- Cd2SSe in Cccm: DFT (r2SCAN) energy relative to the I41/amd order 0.148 meV/atom